Simulation summary

* w-aluminium nitride, silicon-yttrium pair (Si_Al–Y_Al), charge state 0, total spin 1/2, approximate point group C1: r2SCAN on HSE06 geometries total spin population on the Al atoms 0.22 electrons, total spin population on the N atoms 0.36 electrons, total spin population on the Si atoms 0.24 electrons, total spin population on the Y atoms 0.18 electrons
* alpha-aluminium oxide [R-3c, rhombohedral], carbon-yttrium pair (C_Al–Y_Al), charge state 0, total spin 1/2, approximate point group C1: DFT-HSE06 total spin population on the Al atoms 0.04 electrons, total spin population on the C atoms 0.66 electrons, total spin population on the O atoms 0.29 electrons, total spin population on the Y atoms 0.01 electrons
* rutile TiO2 [P42/mnm], Al on Ti's site next to F on O's site, charge +1, spin 1/2, about C1 symmetry: r2SCAN on HSE06 geometries total spin population on the Al atoms -0.01 electrons, total spin population on the F atoms 0.00 electrons, total spin population on the O atoms 1.07 electrons, total spin population on the Ti atoms -0.06 electrons